Computed values

| crystal | symmetry | method | remark | formation energy referenced to the Immm phases of RbNa2H3 and RbLi2H3 [meV/atom] |
|---|---|---|---|---|
| LiNaRbH3 | Imm2, #44 | MACE-MPA-0 (machine-learned potential) | doubtful: the cell and its end members may not have kept one structure | 17.11 |